Simulation summary

AlH2(CH3)* → AlH2* + CH3* on D0₂₃ ZrAl3(110) (Al-terminated) by rev-vdW-DF2 => r(Al···C) of the scissile bond in the transition structure 2.67 Å, magnitude of the imaginary vibrational wavenumber at the saddle point, slab kept rigid 59 cm⁻¹, total net Bader charge of the adsorbed species in the TS geometry -1.25 e, zero-point energy contribution to the forward activation barrier -0.03 eV
amorphous In-Zn oxide (In:Zn = 1:3), In atom (bonded to 6 O; 3.99 Å from the defect) at an O vacancy holding two H (charge 0; as two H on metals; the missing O was bonded to 3 In and 1 Zn; nearest metals In at 1.7 Å, Zn at 2.3 Å, In at 2.4 Å, In at 2.7 Å and In at 3.6 Å) by LAK on r2SCAN geometries (remark: such values missed their lab check, which had only other elements; a learned potential made the glass) => C_Q(¹¹⁵In) -171 MHz
indium zinc oxide (amorphous, 1 In per 1 Zn), O atom (bonded to 1 In and 3 Zn; 3.98 Å from the defect) at interstitial H (charge +1; as a hydroxyl; nearest metals Zn at 2.5 Å, Zn at 2.5 Å, In at 2.7 Å, In at 3.0 Å and In at 3.0 Å) by r²SCAN (remark: such values missed their lab check; a learned potential made the glass) => C_Q(¹⁷O) -2.51 MHz, ηQ 0.14
amorphous mixed oxide of indium, gallium and zinc in the atomic proportions 1:2:1, In atom (neighbours O at 2.09, 2.15, 2.21 and 2.32 Å; nearest metal Zn at 2.86 Å; 1.78 Å from the defect) with the most spin in its sphere at an O vacancy with one H 3.4 Å away (charge 0; as H on metal; the missing O was bonded to 1 In, 2 Ga and 1 Zn; the metals nearest to the vacant site are In at 1.8 Å, Zn at 2.0 Å, Ga at 2.5 Å, Ga at 3.2 Å and Ga at 3.3 Å) by HSE06 on r2SCAN geometries (remark: a learned potential made the glass; this form is never the stable one in HSE06) => site-projected s spin magnetisation (PAW sphere) 0.190 electrons, l = 1 projected spin population in the atom's PAW augmentation sphere 0.108 electrons, d-projected spin population within the atomic PAW sphere 0.004 electrons
aluminium nitride (AlN), C-Ca pair (C_N–Ca_Al), charge +1, spin 1/2, about Cs symmetry, nucleus: N with 3 Al at 1.90 to 1.94 Å and 1 Ca at 2.23 Å, with the most spin by HSE06 (remark: this charge is never the stable one) => ¹⁴N HFC principal value Aii (lowest in magnitude) -12.8 MHz, ¹⁴N principal hyperfine coupling constant (middle by magnitude) -12.8 MHz, ¹⁴N hyperfine A-tensor eigenvalue with the largest absolute value 92.6 MHz, core-polarization contribution to the ¹⁴N isotropic hyperfine coupling constant -34.9 MHz
clean Si(001)-(2×1) modelled with a four-dimer supercell, neutral S atom on Si's site, 1.18 nm² cell by RPBE//r2SCAN+rVV10 (remark: r2SCAN+rVV10 missed its lab check; the dopant has lost some of that site's bonds) => segregation energy from layer 9 to layer 6, negative if favorable -0.21 eV
IGZO (ZnInGaO4) in R3m, Ge replacing Zn (Ge_Zn), ordered model, charge +2, no free-carrier scattering, 1e20 defects/cm³, 300 K, relaxation-time approximation by HSE06 (partly with r2SCAN force constants) + T-matrix and Boltzmann transport (remark: the same calculation in r2SCAN missed its lab check on dopants that give free carriers; the defect's scattering is probably a little low; the real, disordered material conducts heat much less well) => phonon mean free path at 50% cumulative thermal conductivity 190 nm
the reaction Ni(acac)2* → Ni(CH3C(O)CHC(CH2)O)(acac)* + H* on Al-terminated NiAl(100), acac: acetylacetonate by harmonic transition-state theory on r2SCAN+rVV10//rev-vdW-DF2 (remark: the same calculation in rev-vdW-DF2 missed its lab check on barriers) => log10 of the forward rate constant in s⁻¹ at 200 °C 4.1, log10 of the forward rate constant in s⁻¹ at 300 °C 5.6, log10 of the forward rate constant in s⁻¹ at 400 °C 6.7, log10 of the backward rate constant in site⁻¹ s⁻¹ at 300 °C and unit coverages -0.1, log10 of the probability of reaction per surface impingement from the gas at 300 °C 0.0
rutile germanium oxide in P42/mnm, Ga-vacancy pair (Ga_Ge–V_O), charge 0, spin 1/2, about Cs symmetry, nucleus: O with 3 Ge at 1.85 to 1.94 Å, 3.32 Å from the atom with the most spin, mean of 2 alike by PBEsol on HSE06 geometries (remark: this charge is never the stable one) => ¹⁷O Fermi contact term -20.3 MHz, uniaxial hyperfine constant b of the oxygen-17 nucleus (A∥ = a + 2b) -2.85 MHz, CQ(¹⁷O) 7.29 MHz, net spin within the atom's Voronoi cell 0.025 electrons
dimerized Si0.5Ge0.5(100)-(2×1) with all dimer atoms singly capped by fluorine, etch step (*Si)GeF3 + HF(g) → *SiH + GeF4(g) (HF breaking the last Ge-Si back bond; once the site has reacted with 2 F2), at the Ge that starts bonded to F at 1.70, F at 1.76, F at 1.76, F at 2.27 and Si at 2.37 Å, whose 2.37 Å bond breaks, 1.22 nm² cell by r2SCAN+rVV10 (remark: its k-points omit Γ, so the gap may be too wide; may include the relief of strain in an etched pit; one random arrangement of the alloy; other bonds change too) => slab HOMO energy vs. vacuum after reaction, with any gas-phase product removed -7.01 eV, lowest unoccupied energy level of the slab relative to vacuum after the reaction step and removal of any gaseous product -5.35 eV
NbN in P-6m2, interstitial Mn by r²SCAN (remark: not checked against measurements) => E_sol(Mn) vs. bulk Mn 7.09 eV
splitting of surface-bound SiH2Cl2 into adsorbed SiHCl2 and one hydrogen adatom on the silicon-terminated (110) face of Mo3Si precovered with 8.9 chlorine atoms per square nanometer, 1.35 nm² cell by r2SCAN+rVV10//rev-vdW-DF2 (remark: the same calculation in rev-vdW-DF2 missed its lab check on clean surfaces' barriers; the barrier may be too low, as DFT didn't follow the whole path) => apparent activation energy relative to the gas-phase reactant 1.64 eV
hafnium mononitride (HfN) in Fm-3m, free-standing 0.43 nm diameter [111] nanowire, 10 atoms per repeat, as Hf5N5, 300 K, current along the wire by RPBE on rescaled r2SCAN geometries (remark: not checked against measurements) => ballistic conductance at E − EF = -0.2 eV 0.414 G₀, ballistic conductance at E − EF = -0.1 eV 0.0541 G₀, ballistic conductance at E − EF = +0.1 eV 0.0221 G₀, ballistic conductance at E − EF = +0.2 eV 0.395 G₀
bixbyite indium sesquioxide, C-F pair (C_O–F_O), charge -1, C1 symmetry, atom: the defect's C, with 4 In as neighbours by r²SCAN => largest wavenumber from the one-atom partial Hessian (rest of the lattice frozen) 725 cm⁻¹, middle principal Einstein frequency of the atom with the rest of the lattice held fixed 617 cm⁻¹, Einstein wavenumber along the softest principal axis (all other atoms fixed) 557 cm⁻¹
rocksalt (RS) Al0.67Sc0.33N supercell with substitutional doping of 8.33 Hf per 100 cations and 8.33 C per 100 anions, stress-free, one quasi-random Al28Sc16Hf4C4N44 cell by r2SCAN+rVV10 => average AIM (Bader) charge of Al 2.51 e, average AIM (Bader) charge of Sc 1.88 e, average AIM (Bader) charge of Hf 2.29 e, average AIM (Bader) charge of N -2.26 e, average AIM (Bader) charge of C -2.56 e
gas-phase dissociative electron attachment e⁻ + NbCl5(NCMe) → NbCl5⁻ + MeCN, NCMe: acetonitrile by B2GP-PLYP-D3(BJ)//ωB97X-D3(BJ) (remark: not checked against measurements) => thermochemical threshold at 0 K -2.25 eV
reaction H2* + Cl* → HCl* + H* on Si-terminated IrSi(011) (axes b < a < c) precovered with 8.9 Cl per nm², 1.57 nm² cell by harmonic transition-state theory on optB88-vdW//rev-vdW-DF2 (remark: the same calculation in rev-vdW-DF2 missed its lab check on clean surfaces' barriers) => log10 of the forward rate coefficient in s⁻¹ per surface site at 200 °C, for unit coverages of the reactants 4.9, log10 of the forward rate coefficient in s⁻¹ per surface site at 300 °C, for unit coverages of the reactants 6.3, log10 of the forward rate coefficient in s⁻¹ per surface site at 400 °C, for unit coverages of the reactants 7.2, log10 of the backward rate constant in site⁻¹ s⁻¹ at 300 °C and unit coverages 2.2
isolated Al adatom on Ir(111) under 3% biaxial compressive strain by r2SCAN+rVV10 => shortest adatom–Ir bond length at the global-minimum site 2.45 Å, adsorption height at the most stable site, measured from the clean surface's topmost atom 1.94 Å, QTAIM (Bader) charge at the minimum-energy site 1.43 e, absolute Hirshfeld spin moment of the adatom at its most stable site 0.31 Bohr magnetons, energy in the hcp hollow less that in the fcc hollow -0.025 eV
Sn on Si's site near the interface of SiO2 on Si0.75Ge0.25(001) strained to Si, 1.1 Å into the amorphous SiO2 from interface 1, at a site bonded to 4 O by HSE06 (remark: one site in one model) => integrated spin density in charge state -1 1 Bohr magnetons, nearest-neighbour distance of the Sn atom (Sn–O), q = -1 1.973 Å, intrinsic atomic orbital charge, Sn atom, q = -1 1.40 e, maximum on-site spin moment from Hirshfeld partitioning, on Sn, charge state -1 0.51 Bohr magnetons
hafnon (hafnium orthosilicate), La-P pair (La_Hf–P_Si), charge +1, spin 1/2, about C2v symmetry, nucleus: Si with 4 O at 1.61 to 1.62 Å, 4.18 Å from the atom with the most spin, mean of 2 alike by HSE06 (remark: the isotropic part lacks core polarization) => isotropic ²⁹Si hyperfine parameter A_iso 8.41 MHz, b(²⁹Si) (A∥ = a + 2b) -0.47 MHz
NH2/NH-terminated β-Si3N4(0001) (6.0 NH2/nm², 6.0 NH/nm²), etch step (*N)2(*NH)Si(OH) + H2O(g) + NH3(g) → (*N)2Si(OH)2···*NH2 + NH3(g) (H2O adding across the Si-N back bond (to *NH), with NH3 as the proton's relay), 1.50 nm² cell by r2SCAN+rVV10 => newly formed Si–O bond distance in the product state 1.76 Å, newly formed N–H bond distance in the product state 1.03 Å
polar orthorhombic (Pca21) ZrO2 with Ti on 12.5% of the cation sites, (111) film at 0% biaxial strain, one quasi-random Zr28Ti4O64 cell, uniform polarization reversal with the polar and spacer layers swapping roles by PBEsol (remark: not checked against measurements) => transition-state energy for polarization switching, relative to the initial polar state 34.7 meV per formula unit, energy of the switched state relative to the initial state, with the dopant sites unchanged -0.3 meV per formula unit, ferroelectric polarization Ps along c, half of the total reversal 2P_s 52.3 μC cm⁻²
gaseous Ru(acac)(cod), name: (acetylacetonato)(1,5-cyclooctadiene)ruthenium by binary-encounter-Bethe (BEB) theory on Hartree-Fock orbitals with an ωB97M-V threshold (remark: not checked against measurements) => total electron-impact ionization cross section Q_ion(8 eV) 0.112 Å²
clean Ru(0001) surface, band of the C-C stretch of CH bonded to two C and Ru (the 3rd highest in wavenumber of 4 such; one mode per cell) at the reacting site after the step RuCp2 → C10H9Ru* + H* (RuCp2 dissociates at a C-H bond of a ring), 1.0 nm² cell by r2SCAN+rVV10 (remark: the product may have lower forms) => average length of the stretching bonds 1.429 Å, interatomic force constant along the bond axis, from the Cartesian Hessian 27.8 eV/Å²